DFT results

dielectric-dependent range-separated hybrid r2SCAN gives F-for-S substitution in a freestanding 1T-phase SnS2 monolayer (remark: depends on the cell's size; such values missed their lab check) a transition level above valence band (+1/0) of 2.58 eV, a transition level below conduction band (+1/0) of 1.01 eV and a transition level relative to the vacuum level (+1/0) of -5.45 eV. PBE0-D3(BJ) on r2SCAN+rVV10 geometries predicts that the reaction B-N + NH3 → B-NH2 + H-N of one molecule with one B-N bond in trigonally bonded (sp²) a-BN (3 typical bonds, averaged) (remark: barely checked against measurements; the glass is a bond-switching model; probably about 0.2 eV too low, to judge by coupled cluster on molecules; at some sites the attacked bond doesn't fully break) has a transition-state energy (relative to the free gas and the empty glass) of 1.69 eV.